{"compound": "InSn", "space_group": "Pmmn", "system": "(001)-oriented surface, thickness t = 6.7 Å", "method": "SevenNet-0 (machine-learned potential)", "surface energy [J/m2]": 0.24}
{"compound": "ordered Sn₀.₅Ge₀.₂₅Si₀.₂₅", "space_group": "P2₁/m", "system": "(001)-oriented surface, hydrogen-terminated film, 14.0 Å thick", "method": "DFT-PBEsol", "ionization energy [eV]": 4.46}
{"compound": "CaGe₂O₅", "space_group": "Pbam", "method": "DFT (LDA)", "remark": "doubtful: it includes the strain energy of another functional's geometry", "formation energy [eV/atom]": -2.49}
{"compound": "Cu2ZnGeTe4", "space_group": "I-42m", "system": "Co substituting for Zn, 1 in 4", "method": "WC", "remark": "doubtful: it includes the strain energy of another functional's geometry", "substitution energy [eV]": 1.36}
{"compound": "Se₂Te₄Zr₃", "space_group": "P3̄m1", "system": "Ta_Zr center (next to 6 Te), substitution level 1/12", "method": "DFT-r2SCAN", "remark": "doubtful: it includes the strain energy of another functional's geometry", "substitution energy [eV]": 2.08}
{"compound": "TiPt2Al", "space_group": "P4/mmm", "method": "PBEsol+DMFT", "largest lasting moment of a d shell in the paramagnet [μB]": 0.252, "largest instantaneous moment of a d shell [μB]": 1.641, "mass enhancement of the quasiparticles": 1.172}
{"compound": "NSb₂Sr₄", "system": "thin film exposing the (100) face, ~10 Å thick, indexed on the ordered crystal's axes", "method": "HSEsol+SOC", "calculated band gap [eV]": 0.00}
{"compound": "NiAs-type PtSn", "space_group": "P63/mmc", "system": "Si substituting for Sn, 1 in 24", "method": "DFT-PBEsol", "density of states within about 0.4 eV of the Fermi level [states/eV per atom]": 0.336}
{"compound": "PdPtSn₄", "space_group": "P4/mmm", "method": "DFT-PBEsol", "volume [Å³/atom]": 22.5}
{"compound": "Al₁₂CoFe", "space_group": "Amm2", "system": "V_Al× center (next to 10 Al and 1 Co), periodic cell with 28 atoms", "method": "DFT-PBEsol", "density of states within about 0.4 eV of the Fermi level [states/eV per atom]": 0.347}
{"compound": "LaNiRhSbSn", "space_group": "P4/nmm", "system": "(100)-oriented surface, thickness t = 4.4 Å", "method": "DFT-r2SCAN", "mean distance to the nearest neighbour [Å]": 2.600, "distance between the film's outermost nuclei [Å]": 3.075, "shortest distance between two atoms [Å]": 2.545}
{"compound": "Cd₃Se₂Te₃Zn₂", "space_group": "R3m", "system": "(112̄0)-oriented surface, thickness t = 4.4 Å", "method": "DFT-PBEsol", "surface energy [J/m2]": 0.26}
{"compound": "GeSi₅", "space_group": "P2", "system": "V_Si× center (site 5 of 5), 48-atom cell, Ge-rich growth conditions", "method": "WC", "remark": "doubtful: it includes the strain energy of another functional's geometry", "formation energy [eV]": 3.18}
{"compound": "BaIr2B2", "space_group": "I4/mmm", "system": "(101) surface, 11.1 Å film", "method": "DFT-r2SCAN", "surface energy [J/m2]": 1.49}
{"compound": "MnMoV₂", "space_group": "F4̄3m", "system": "(110)-oriented surface, thickness t = 6.2 Å", "method": "DFT-HSE06", "density of states within about 0.2 eV of the Fermi level [states/eV per atom]": 0.768}
{"compound": "GaIn₃N₅Sc", "space_group": "R3m", "system": "V_N× center (next to 1 Ga and 3 In), supercell size: 30 atoms, reference: pure elements", "method": "DFT-PBEsol", "formation energy [eV]": 1.70}
{"compound": "ordered PtSe₁.₆Te₀.₄", "space_group": "P3̄m1", "system": "S_Se center (site 3 of 4), substitution level 1/24", "method": "BEEF-vdW", "density of states within about 0.4 eV of the Fermi level [states/eV per atom]": 0.300}
{"compound": "Al₂CuNi₃", "space_group": "P4/mmm", "system": "(110)-oriented surface, thickness t = 4.1 Å", "method": "DFT (LDA)", "density of states within about 0.2 eV of the Fermi level [states/eV per atom]": 0.541}
{"compound": "Fe", "space_group": "Fm3̄m", "system": "(111)-oriented surface, thickness t = 7.9 Å", "method": "DFT-PBEsol", "work function [eV]": 5.36, "measured": "Fe (bcc, Im-3m): work function 4.81 eV (single crystal, (111) face, photoemission)"}
{"compound": "In₂PdSn₄Sr₂", "space_group": "I4/mmm", "method": "HISS", "density of states within about 0.4 eV of the Fermi level [states/eV per atom]": 0.416}
{"compound": "Ag₈Cu₄La", "space_group": "C2/m", "system": "Pd_Ag center (14-fold site), substitution level 1/16", "method": "vdW-DF-C09", "remark": "doubtful: it includes the strain energy of another functional's geometry", "substitution energy [eV]": -0.58}
{"compound": "Co₄IrNi₃", "space_group": "P3m1", "system": "(112̄0)-oriented surface, thickness t = 5.1 Å", "method": "DFT-HSE06", "calculated band gap [eV]": 0.00}
{"compound": "AuIn₄Ni₂", "system": "thin film exposing the (101̄1) face, around 7 Å in thickness, indices relative to the ordered structure's axes, outermost In exchanged for Ag", "method": "DFT-HSE06", "calculated band gap [eV]": 0.00}
{"compound": "Ir₃NiSi₂", "space_group": "Pmc2₁", "system": "Al_Si center (next to 9 Ir and 1 Ni), substitution level 1/8", "method": "r²SCAN+rVV10+SOC", "density of states within about 0.4 eV of the Fermi level [states/eV per atom]": 0.548}
{"compound": "InN₇Sc₅Y", "space_group": "R3m", "system": "Mn_Sc center (site 2 of 5), substitution level 1/15", "method": "r²SCAN+rVV10", "net spin moment of the cell [μB]": 4, "largest spin moment on one atom [μB]": 3.585}
{"compound": "Br₃CsMg", "space_group": "P6₃/mmc", "system": "(101̄0)-oriented surface, thickness t = 19.6 Å", "method": "DFT-HSE06", "calculated band gap [eV]": 5.34}
{"compound": "MoPd₅", "space_group": "Cmmm", "method": "optB86b-vdW", "density of states within about 0.2 eV of the Fermi level [states/eV per atom]": 0.891}
{"compound": "Br₂CsI", "space_group": "R3̄m", "system": "(101̄0)-oriented surface, thickness t = 3.7 Å", "method": "DFT (LDA)", "remark": "doubtful: a label or description may not fit the structure that was computed", "ionization energy [eV]": 6.55}
{"compound": "BiGa₃", "space_group": "P4mm", "system": "Ge_Ga center (next to 4 Bi and 4 Ga), substitution level 1/24", "method": "DFT-HSE06", "density of states within about 0.4 eV of the Fermi level [states/eV per atom]": 0.400}
{"compound": "L10 HgPd", "method": "DFT (LDA)", "density of states within about 0.4 eV of the Fermi level [states/eV per atom]": 0.290}
{"compound": "CaInZn", "space_group": "P31m", "system": "V_In× center (next to 6 Ca and 3 Zn), periodic cell with 27 atoms", "method": "DFT-r2SCAN", "density of states within about 0.4 eV of the Fermi level [states/eV per atom]": 0.510}
{"compound": "Al₈CoLa₂", "space_group": "P4/mmm", "system": "V_Al× center (site 3 of 3), periodic cell with 33 atoms", "method": "r²SCAN+rVV10+SOC", "density of states within about 0.4 eV of the Fermi level [states/eV per atom]": 0.386}